Calculated properties

When neutral Ca on the Ni site in Al8CaNi4 (C2/m) (26-atom cell) is calculated with DFT-LDA, the density of states within about 0.4 eV of the Fermi level is 0.343 states/eV per atom.